Formula	Space group	Case	Functional	Ionization potential [eV]
CaLaAgTe3(010) surface	P21/m	8.7-Å-thick slab	HSE12s	5.29